{"compound": "bixbyite indium oxide", "system": "pair made of an oxygen self-interstitial and a tin atom occupying an indium lattice site, charge 0, spin 1/2, on the In site with 6 O at a mean 2.19 Å, about C1 symmetry, nucleus: In with 6 O at 2.09 to 2.21 Å, 3.84 Å from the atom with the most spin", "method": "r²SCAN on HSE06 geometries", "remark": "this charge is never the stable one", "C_Q(¹¹⁵In) [MHz]": 140, "integrated spin magnetization in the atom's Voronoi volume [electrons]": 0.002}